We ran DFT-HSE06 on interstitial Cu in alpha-quartz SiO2 (space group P3221) (in its lowest form at each charge) (remark: a doubtful state; it may have changed its form; not checked against measurements) and found that its change in formation energy at +2% biaxial strain in the (001) plane (charge -1, Fermi level at the valence band top) is -511 meV.
We ran DFT-HSE06 on hafnium at the indium position complexed with lithium at the zinc position in InGaZnO$_{4}$ (space group P2/m) (cation-ordered structure, lowest-energy configuration for each charge state) (remark: the pair may not be bound; the supercell may bias an open shell's anisotropy; a charge isn't stable at this strain; not checked against measurements) and found that its change in formation energy at +2% biaxial strain in the (001) plane (charge +2, Fermi level at the valence band top) is 200 meV.
When Mg on Hf's site next to Si on Hf's site in HfO2 (space group Pca21) (in its lowest form at each charge) is calculated with DFT-HSE06 (remark: it may have changed its form; not checked against measurements), the change in formation energy at +2% biaxial strain in the (001) plane (charge -2, Fermi level at the valence band top) is -68 meV.
We ran DFT-HSE06 on mercury at the silicon position in beta-Si$_{3}$N$_{4}$ (most stable geometry for each charge state) (remark: the supercell may bias an open shell's anisotropy; it may have changed its form; not checked against measurements) and found that its change in formation energy at +2% biaxial strain in the (001) plane (charge -1, Fermi level at the valence band top) is -833 meV.